DFT results

compound & space group & method & largest spin moment within a sphere [μB] \\
\hline
V$_{2}$Pd$_{8}$Ge & #71 & DFT (r2SCAN) & 1.68 \\